compound	space group	system	method	result
CdHgZn3S5	R3m	(11-20) surface, 3.9 Å film	GGA-PBEsol	surface energy 0.31 J/m²
ordered Ge0.5Si0.5O2	P2_1	(100) surface plane, 4.4 Å film	HSE06@PBE	computed band gap 6.13 eV